With r²SCAN+rVV10 shifted to the HSE06 gap, we obtain for LiAgCeBr$_{6}$ (space group P-31c, No. 163) a calculated absorption onset energy minus bandgap of 0.17 eV, a lowest photon energy with direct absorption coefficient α$_{dir}$ ≥ 10 μm⁻¹ of 2.23 eV, an α$_{dir}$(589 nm) of 0.25 per μm and a photovoltaic efficiency limit of a 0.5 μm film from direct optical transitions of 18.5 %.